r²SCAN gives SrAu3Ga4 [P4/mmm] a crystallographic density D<sub>x</sub> of 9.62 g/cm³, a formation energy with respect to competing phases of 2 meV per atom, a cohesion energy of 3.41 eV atom⁻¹ and a DOS at the Fermi level of 0.34 per eV per atom.
r²SCAN predicts that a (1 9 0)-oriented surface of Al<sub>2</sub>InN<sub>3</sub> [Cmc2<sub>1</sub>] has a γ<sub>surf</sub> of 2.02 J/m².
r²SCAN gives the (10-12) surface of Ca2MgO3 [P-3m1] a γ<sub>surf</sub> of 0.76 J/m².
AFQMC on cohesion (with the RPA's size correction) predicts that TiMgN<sub>2</sub> [R-3m] has an AFQMC cohesive energy of 5.50 eV atom⁻¹ and a relative correlation contribution to the cohesive energy of 50 %.